Crystal & Symmetry & Case & Theory & Remark & Result \\
\hline
C-type Sc2O3 & - & interstitial phosphorus atom (P_{i}), at the chemical-potential limit giving the lowest formation energy, Δμ(P) = 0 eV (elemental reference) & r2SCAN with HSE06 band edges & a lower state may be missing; the guest may have taken a host atom's site; not checked against measurements & formation energy in the -3 charge state with the Fermi level at the valence band maximum 18.48 eV \\
ZrO2:Ga (6.25 cat%) in the monoclinic P21/c phase with compensating V_O on 1.56% of sites & - & stress-free, Zr30Ga2O63 SQS supercell, one configuration & LDA & not checked against measurements & relative energy (polar Pca2_1 phase = 0) -30.8 meV per formula unit \\
acid–base equilibrium [V(H2O)6]³⁺ ⇌ H⁺ + [V(OH)(H2O)5]²⁺ in aqueous medium & - & - & PBE0-D3(BJ)/SMD//B3LYP-D4 with no outer waters and a literature proton hydration energy & the same calculation in ωB97M-V/SMD missed its lab check; the method's mean absolute error on like measurements is 4.1 log units & acidity constant pK_a at 25 °C -5.4 \\
the gas-phase dissociative ionization e⁻ + LuF2 → LuF⁺ + F + 2 e⁻ & - & - & CCSD(T)//ωB97X-D3(BJ) & not checked against measurements & 0 K thermochemical threshold energy 12.84 eV \\
a-InGaZnO4 (low density, 5.24 g/cc) & - & O atom (bonded to 1 In, 1 Ga and 1 Zn; 2.85 Å from the defect) at an O vacancy holding one H (charge -1; as H on metal; the missing O was bonded to 2 In and 2 Zn; nearest metals Zn at 2.1 Å, In at 2.2 Å, In at 2.3 Å, Zn at 2.3 Å and Ga at 3.4 Å) & HSE06 on r2SCAN geometries & such values missed their lab check; a learned potential made the glass; it may ionize in a larger cell; metals trap two of the electrons, and in HSE06 such forms are almost never as stable as charge +1 & ¹⁷O quadrupolar coupling constant C_Q 5.88 MHz \\
H-covered Si(001)-2×1 & - & reaction BCl3(g) + H* → BCl2* + HCl(g) (exchange with a surface group; the two bonds swap partners) at a surface Si atom, surface cell area 2.36 nm² & transition-state theory on ωB97M-V//r2SCAN+rVV10 & not checked against measurements & log10 of the surface reaction rate constant in s⁻¹, starting from the adsorbed state, at 800 °C 4.4 \\
gas-phase dissociation GaMeEt⁻ → GaMe + C2H5⁻ & - & - & ωB97M-V//ωB97X-D3(BJ) & not checked against measurements & dissociation energy (T = 0 K) 2.41 eV \\
WC & P-6m2 & Si migration by the vacancy mechanism, on W's site, paired with a vacancy of W & PBEsol on r2SCAN geometries & not checked against measurements; activation energies built on it missed their lab check & activation energy for migration within the (001) plane 3.49 eV; upper bound on the migration barrier for three-dimensional diffusion 4.23 eV; maximum saddle-point energy of the dopant-moving jumps, with the lowest dopant–vacancy pair as zero 0.41 eV \\